Calculated properties

HSE06 on r²SCAN geometries run on Sn-doped InAlP₂ (P-4m2, 1.4×10²¹ cm⁻³, 12.5% of Al sites substituted), ordered alloy, periodic array of neutral dopants, at the undoped r2SCAN lattice, no spin-orbit coupling (remark: not checked against measurements; unreliable, as the coarse k-mesh may polarize the carriers falsely; its carriers are neither clearly free nor bound) finished: spin splitting of the valence band edge (minority minus majority) = 0.034 eV, spin splitting of the conduction band edge (minority minus majority) = 0.042 eV
HSE06 on r²SCAN geometries run on GaP (F-43m) with Ge on 6.25% of the Ga sites (1.5×10²¹ cm⁻³), periodic array of neutral dopants, at the undoped r2SCAN lattice, no spin-orbit coupling (remark: not checked against measurements; unreliable, as the coarse k-mesh may polarize the carriers falsely; its carriers are neither clearly free nor bound) finished: spin splitting of the valence band edge (minority minus majority) = 0.017 eV
HSE06 on r²SCAN geometries run on V-substituted SiGe (F-43m, 3.12% V occupancy on the Ge site, 7.3×10²⁰ cm⁻³), ordered alloy, periodic array of neutral dopants, at the undoped r2SCAN lattice, no spin-orbit coupling (remark: not checked against measurements; unreliable, as the coarse k-mesh may polarize the carriers falsely) finished: spin splitting of the valence band edge (minority minus majority) = 0.213 eV, spin splitting of the conduction band edge (minority minus majority) = -0.053 eV
HSE06 on r²SCAN geometries run on InGaZnO4 (R3m) with Pb on 25% of the In sites (3.1×10²¹ cm⁻³), crystal with Ga and Zn in separate layers, periodic array of neutral dopants, at the undoped r2SCAN lattice, no spin-orbit coupling (remark: not checked against measurements; unreliable, as the coarse k-mesh may polarize the carriers falsely; its carriers are neither clearly free nor bound) finished: spin splitting of the valence band edge (minority minus majority) = 0.026 eV
HSE06 on r²SCAN geometries run on Nb-doped In₂O₃ (Ia-3, 6.25% of In sites substituted, 1.9×10²¹ cm⁻³), periodic array of neutral dopants, site beside 6 O, at the undoped r2SCAN lattice, site symmetry 2, no spin-orbit coupling (remark: not checked against measurements; another form is close in energy, and other methods may prefer it; unreliable, as the coarse k-mesh may polarize the carriers falsely) finished: spin splitting of the valence band edge (minority minus majority) = 0.013 eV, spin splitting of the conduction band edge (minority minus majority) = -0.121 eV